Cs2TeCl3I3 [R3m] by LDA -> me* 0.48 mₑ
Mg4ZnO5 [R-3m] by PW91 (remark: doubtful: it includes the strain energy of another functional's geometry) -> formation energy -2.53 eV/atom
MoZn7 [Fm-3m] by WC -> density of electronic states g(E) within roughly 0.2 eV on either side of the Fermi level 0.298 states/eV per atom
WSeTe, nanosheet, uniaxial strain of +1.5% parallel to the shortest primitive vector by vdW-DF2 -> electron work function 5.13 eV
PbSrTi2O6 [Fm-3m] by revPBE (remark: doubtful) -> hole effective mass mh* harmonically averaged over directions 1.405 mₑ
MgCdZn2S4 [P3m1], (0001) biaxial strain, ε = +0.5% by PBEsol -> calculated direct band gap 1.780 eV
MnFeNi6 [P4/mmm], (001) biaxial strain, ε = -1.2% by PBE -> density of electronic states g(E) within roughly 0.2 eV on either side of the Fermi level 0.732 states/eV per atom, spin polarisation of the electronic states near the Fermi level -41.18 %, maximum spin magnetic moment on a single atom 3.314 μ_B, energy difference ΔE with respect to the unstrained lattice 2.635 meV per atom, mean in-plane stress σ∥ (positive = tensile) -3.229 GPa
GeZr2O6 [C222] by MACE-MPA-0 (machine-learned potential) -> lowest zone-center optical phonon frequency (negative if imaginary) -37.65 cm-1
MgHg4S5 [I-4] by r2SCAN+rVV10 -> calculated direct band gap 0.523 eV
HfSnS3Se [Cm], +2% biaxial strain in the (001) plane, other dimensions held by PBE+D3(BJ) -> mean nearest-neighbour distance 2.583 angstrom, minimum distance from S to its nearest neighbors 2.549 angstrom, largest S–ligand distance in the first coordination shell 2.669 angstrom
Ti3NbCo12 [Cmmm] by PBEsol -> average volume per atom 11.1 Å3/atom
LuYO3 [P3m1] by SevenNet-0 (machine-learned potential) -> formation energy -3.58 eV/atom
Mg3CdZn2S6 [P3m1] by revPBE -> me* 0.21 mₑ
HfTiO4 [C2/m] by PBE -> minimum distance from Ti to its nearest neighbors 1.886 angstrom
GeSi2N4 [P21/m], (001) biaxial strain, ε = +1% by PET-OMat-S (machine-learned potential) -> average volume per atom 11.4 Å3/atom
Cs2PtC2 [P-3m1] by r²SCAN -> me* 0.33 mₑ